DFT results

At the r²SCAN level, an O atom (bonded to 1 In and 2 Zn; to 2 In and 2 Zn without the defect; 2.51 Å from the defect) at an O vacancy holding one H (charge -1; as H on metal; the missing O was bonded to 1 In, 1 Ga and 1 Zn; nearest metals Zn at 1.8 Å, In at 1.8 Å, In at 2.8 Å, In at 2.9 Å and Ga at 3.1 Å) in a-InGaZnO (In:Ga:Zn = 4:2:3) (remark: such values missed their lab check; a learned potential made the glass; metals trap two of the electrons, and in HSE06 such forms are almost never as stable as charge +1) shows a C_Q(¹⁷O) of -3.26 MHz and an electric-field-gradient (EFG) asymmetry η of 0.82.
At the ωB97M-V/SMD//B3LYP-D4 with no outer waters level, the aqueous conversion of [Zn(C2H5O7P2)(H2O)4]⁻ (octahedral, singlet, ligand bound by 2 phosphoryl O, protonated at alcohol O and phosphoryl O) to [Zn(C2H5O7P2)(H2O)3]⁻ (trigonal bipyramidal, singlet, ligand bound by 2 phosphoryl O, protonated at alcohol O and phosphoryl O) (balanced by liquid water; ligand, in any protonation state: 1-hydroxyethane-1,1-diphosphonate) (remark: not checked against measurements) shows a change in standard Gibbs free energy at 25 °C of 7.9 kJ mol⁻¹.
According to r2SCAN+rVV10, the reaction O-H* + SiMe3(NMe2) → O-SiMe3* + HNMe2 (SiMe3(NMe2) = (dimethylamino)trimethylsilane) on hydroxylated monoclinic HfO2(-111), with 2.3 terminal OH and 2.3 bridging OH per nm² (1.31 nm² cell) (remark: the reference surface relaxed to a lower form) has a length of the Si-O bond created by the reaction, measured in the product of 1.66 Å.
According to PBEsol on rescaled r2SCAN geometries, the Mg-Cl complex formed by replacing two Cu atoms with one Mg and one Cl in Cu (space group Fm3̄m) (108-site supercell, pair separation 2.51 Å, lattice-site separation 2.53 Å, 4 common host neighbors) (remark: the same calculation in r2SCAN missed its lab check on indium's pairs in Cu and Ag) has an E_bind (> 0 attractive, < 0 repulsive) of 0.216 eV.
According to PBEsol ΔSCF on r2SCAN geometries, the P–vacancy complex (P_Ge–V_Ge) in Ge-I (at the measured lattice, charge -3, atom: Ge with 1 P at 2.38 Å and 3 Ge at 2.45 to 2.48 Å, 2.4 Å from the defect) (remark: such values missed their lab check; one k-point can split like atoms by about 0.3 eV; less sure, as charge may have moved towards the hole) has a Ge 2p core-level shift relative to the perfect crystal of -0.29 eV.
According to r2SCAN+rVV10//rev-vdW-DF2, the reaction Ru(Cp)* → Ru* + (Cp)* on Ru(0001) (remark: this method puts whole depositions too far uphill) has a reaction energy at infinite separation of the adsorbed species of -0.04 eV.
According to r2SCAN on HSE06 geometries, the C–N complex (C_O–N_O) in corundum (Al₂O₃) (charge +2, spin 1/2, about C1 symmetry, nucleus: Al with 5 O at 1.84 to 1.99 Å and 1 C at 2.15 Å, 2.15 Å from the atom with the most spin) has a ²⁷Al quadrupolar coupling constant of 4.73 MHz and a site spin magnetisation (Voronoi-cell integration) of 0.029 electrons.
According to r2SCAN+rVV10, wurtzite-structure Al₀.₇₅Sc₀.₂₅N with 8.33% of its cation sites occupied by B ((0001) film, in-plane biaxial strain +2%, a single quasi-random Al₃₂Sc₁₂B₄N₄₈ configuration) has a mean Bader charge on Al atoms of 2.49 e, a mean Bader charge on B atoms of 2.25 e, a mean Bader charge on Sc atoms of 1.89 e and a mean Bader charge on N atoms of -2.32 e.
According to transition-state theory on RPBE//r2SCAN+rVV10, the etch step (*O)3SiF + COF2(g) → (*O)2SiF2 + *OCOF (COF2 breaking the Si-O back bond) on amorphous SiO₂ with a surface OH density of 4.1 nm⁻² (cleavage of the 1.63 Å bond of the Si initially coordinated by F at 1.58 Å and O at 1.60, 1.61 and 1.63 Å, cell area 1.45 nm²) (remark: r2SCAN+rVV10 missed its lab check on barriers; one patch of a glass that a learned potential made; one site of one small amorphous model; the reference surface relaxed to a lower form; the surface is metastable, as it has a lower form) has a log10 of the reaction rate per free site in s⁻¹ from the gas phase at 1 Torr and 25 °C of -37.8, a log10 of the reaction rate per free site in s⁻¹ from the gas phase at 1 Torr and 250 °C of -21.4 and a log10 of the reaction rate per free site in s⁻¹ from the gas phase at 1 Torr and 600 °C of -12.4.
According to LC-ωPBE-D3(BJ)/SMD//B3LYP-D4 with no outer waters, the aqueous conversion of [VO(C2HO4)(OH)(H2O)2]⁺ (distorted octahedral, singlet, ligand bound by 2 carboxyl O, protonated at carboxyl O) to [VO2(C2H2O4)(H2O)3]⁺ (octahedral, singlet, ligand bound by 1 carboxyl O, protonated at carboxyl O ×2) (balanced by liquid water; ligand, in any protonation state: oxalate) (remark: not checked against measurements) has a change in standard Gibbs free energy at 25 °C of 4.8 kJ mol⁻¹.
According to r²SCAN, an In atom (with a share of the trapped electrons; neighbours O at 2.08, 2.14 and 2.16 Å; nearest metal In at 2.73 Å; 2.53 Å from the defect) at interstitial H (charge -1; as a hydroxyl; nearest metals Ga at 2.3 Å, In at 2.5 Å, In at 2.8 Å, In at 3.1 Å and In at 3.4 Å) in non-crystalline In-Ga oxide of metal composition In:Ga = 1:1 (remark: a learned potential made the glass; metals trap two of the electrons, and in HSE06 such forms are almost never as stable as charge +1; includes a lasting rearrangement of the glass) has a Δns in the atomic sphere relative to the same atom without the defect of 0.19.
According to r²SCAN, the Si–vacancy complex (Si_Hf–V_O) in zircon-type HfSiO₄ (charge +2, Cs symmetry, local vibrational mode: the 5th highest of 5, mostly of atoms other than the defect's Si, in a phonon gap) (remark: may lie within the host's longitudinal optical band) has a fraction of the mode's kinetic energy on one Si atom 2.65 Å from the defect Si atom of 0.25, a highest single-atom kinetic energy fraction of the mode among 3 O neighbors at 1.89 Å from the defect Si atom of 0.14, a KE(O)/KE(mode) for O at 1.89 Å from defect Si (2nd highest ratio of 3 such atoms) of 0.14, a fraction of the mode's kinetic energy on a nearby O atom of 0.10, a fractional contribution of the defect's silicon atom to the kinetic energy of the mode of 0.06 and a squared amplitude of the normalised mass-weighted eigenvector on one O atom at a distance of 1.83 Å from the defect Si of 0.03.
At the r²SCAN level, gamma-MgAgSb (structure optimized with r2SCAN) (remark: without dispersion, so weakly bound layers or chains may lie too far apart) shows a ρ₀ × λ, isotropic constant electron mean free path of 53.4 ×10⁻¹⁶ Ω m².
At the ωB97M-V/C-PCM//B3LYP-D4 level, the aqueous MoO₂(OH)-OMoO₂OH + Cl⁻ reaction (Mo–O cleavage, MoO₃ cluster model) (3 additional explicit H₂O, etchant at 1 mol L⁻¹, path starting with binding of the new group at the metal center) (remark: this method missed its lab check; the vibrations don't confirm a saddle; includes the metal's uptake of water; the metal may hold too few waters; forms with a further bridge, which can be much lower, were left out) shows a relative free energy of TS2 at 25 °C (Mo-O cleavage, separated reactants taken as zero) of 9.5 kJ mol⁻¹.
According to rev-vdW-DF2//r2SCAN+rVV10, GaMe3 adsorbed on bare wurtzite ZnO(10-10) (coverage 0.75 per nm², intact) (remark: not checked against measurements; partly dissociated, with a bond stretched by over 18%) has an E_slab+ads − E_slab − E_ads,free of -1.48 eV.
According to DFT-LDA, GaN (wurtzite), Mg content 12.5% and Si content 12.5% of cation sites (zero stress, one Ga₃₆Mg₆Si₆N₄₈ special quasirandom structure (SQS), single-domain) (remark: the same calculation in r2SCAN+rVV10 missed its lab check) has a d33 of 3.4 pm/V, a d31 of -1.7 pm/V, a d15 of -3.6 pm/V and a thin-film piezoelectric coefficient d33,f along c, substrate-clamped of 2.50 pm/V.
At the r2SCAN with semicore states level, a Zn atom (bonded to 4 O at 1.88 to 2.07 Å) in a-InGaZnO (In:Ga:Zn = 3:1:1) (undefected host, quenched structure no. 2) (remark: such values missed their lab check; a learned potential made the glass) shows a nuclear quadrupole coupling constant C_Q of ⁶⁷Zn of 23.1 MHz.
At the r2SCAN+rVV10 level, (001)-oriented polar orthorhombic Hf₀.₅Zr₀.₅O₂ (space group Pca2_1) between short-circuited (110)-oriented platinum electrodes (8 cation planes thick, ordered alloy, fcc Pt strained to fit the film, abrupt single-domain model, polarization counted from cubic fluorite, polarized from bottom to top, with one O vacancy in the outermost layer at the top interface, one per 79 Å², neutral cell, planes counted from the interface that the polarization points away from) (remark: not checked against measurements; the electrode is strained by up to 5.7%; an electrode reconstructed) shows an out-of-plane polar offset Δz(cation–anion) at cation plane 2 of 0.32 Å, an out-of-plane polar offset Δz(cation–anion) at cation plane 3 of 0.32 Å, an out-of-plane polar offset Δz(cation–anion) at cation plane 4 of 0.32 Å, an out-of-plane polar offset Δz(cation–anion) at cation plane 5 of 0.33 Å, an out-of-plane polar offset Δz(cation–anion) at cation plane 6 of 0.34 Å and an out-of-plane polar offset Δz(cation–anion) at cation plane 7 of 0.34 Å.
At the PBE0-D3(BJ)//ωB97X-D3(BJ) level, the gas-phase dissociative ionization e⁻ + AsH2(OMe) → AsH2⁺ + OCH3 + 2 e⁻ (remark: not checked against measurements) shows a thermochemical threshold Eth(0 K) of 12.15 eV.
According to r²SCAN, polar orthorhombic (Pca21) Hf0.5Zr0.5O2 with Sc on 6.25% of the cation sites and Ta on 6.25% of the cation sites (stress-free, one quasi-random Hf14Zr14Sc2Ta2O64 cell, single domain, axis 1 the long one and 3 along the polarization as counted from fluorite) (remark: not checked against measurements) has a d33 of -1.7 pm/V, a d31 of -4.5 pm/V, a d32 of -2.1 pm/V, a d15 of -4.0 pm/V, a d24 of 7.5 pm/V and a thin-film piezoelectric coefficient d33,f along c, substrate-clamped of -3.54 pm/V.
At the a collision-limit estimate on CCSD(T)//PBE0-D3(BJ) level, the gas-phase reaction Mo(C6H6)(CO)3 → Mo(C6H6)(CO)2 + CO (remark: not checked against measurements) shows an upper-limit estimate of log10(k∞ / s⁻¹) at T = 200 °C of -4.7, an upper-limit estimate of log10(k∞ / s⁻¹) at T = 300 °C of -0.7 and an upper-limit estimate of log10(k∞ / s⁻¹) at T = 400 °C of 2.1.
At the ωB97M-V/SMD//B3LYP-D4 with no outer waters level, the [Ir(OH)(H₂O)₅]²⁺ complex in water (octahedrally coordinated, singlet spin state) shows a WBO(Ir–OH) of 0.58, a WBI_min(Ir–OH2) of 0.28 and a greatest Ir–Ow Wiberg index among the water ligands of 0.38.
At the RPBE on rescaled r2SCAN geometries level, an excess chlorine atom in a-Ta₃₆Si₁₄N₅₀ (mean across simulation boxes, uncorrected for zero-point motion) (remark: not checked against measurements; a most stable site has a host atom moved to another place, and a lower one may have been missed; the glass itself settled at a site, which makes this unsure; a learned potential made the glass) shows a solution energy per atom at the most stable site relative to Cl₂ gas of -0.33 eV.
At the rev-vdW-DF2 level, Ti(N(CH3)2)2Cl2 adsorbed on N/Ti-terminated TiN(100) (remark: this method missed its lab check) shows a chemisorption or physisorption energy (negative if bound) of -3.38 eV and a ΔEf (vs. Ti(s), CH₄(g), NH₃(g), HCl(g), H₂(g)) of -3.34 eV.